Compound	Space group	System	Theory	Result
TlPtNb	F-43m, No. 216	-	DFT-PBEsol	elastic constant C44 60.23 GPa; Poisson's ratio (Hill average) 0.350; longitudinal speed of sound in a polycrystal 4.194 km/s; transverse speed of sound in a polycrystal 2.017 km/s; elastic Debye temperature 247.4 K
TiZr2HfO8	Pm, No. 6	(001) in-plane biaxial strain of +3%	DFT-PBEsol	energy relative to the unstrained cell 10.54 meV/atom; mean in-plane stress, positive in tension 2.865 GPa
PtCd2O4	Pbam, No. 55	in the Ca2PtO4 lattice	revM11	calculated smallest direct gap 7.817 eV
Cu2Mg2Ca3As4	P-3m1, No. 164	-	PET-OMat-S (machine-learned potential)	volume 21.7 Å³ per atom
Mg4CdO5	I-4m2, No. 119	+4.5% shear deformation between [001] and [100]	DFT-HSE06	calculated smallest direct gap 3.332 eV
Zn2CdCaS4	Amm2, No. 38	-	DFT-r2SCAN	lowest optical phonon at the zone centre (negative if imaginary) 48.52 cm⁻¹; mean electronic relative permittivity 5.015; long-wavelength refractive index (mean over directions) 2.239
Mg3ZnSTe3	R3m	-	DFT-PBEsol	formation energy -0.82 eV per atom
Hf3Sn2S5Se5	P3m1	-	r2SCAN+rVV10	volume 24.2 Å³ per atom